First-principles data

Y2AlSi2 (space group Immm) by r²SCAN → mean formation energy of a set of vacancies 2.03 eV